Calculated properties

Calculations on HfNb8N9 (space group I41md) (far pair) with DFT (r2SCAN) yield a minimum distance between the two hafnium atoms of 5.073 Å.